Simulation summary

Calculations on B2 N1 P1 [P-4m2] (-1% uniaxial deformation along [001]) with LDA yield a volume per atom of 8.4 Å^3/atom. With GGA-PBEsol, we obtain for Cd1 Te2 Zn1 [R3m] a directionally averaged hole effective mass (harmonic mean) of 0.158 m_e, a Hill shear modulus of 17.88 GPa, an E_VRH of 47.35 GPa, an elastic constant C11 of 71.17 GPa and an elastic constant C12 of 31.74 GPa. Calculations on Pb3CdSe4 [R-3m] with GGA-PBEsol yield a volume per atom of 26.8 Å^3/atom. Calculations on shandite-type Ni3Sn2S2 [R-3m] with MACE-MPA-0 (machine-learned potential) yield a formation enthalpy of -0.38 eV atom⁻¹.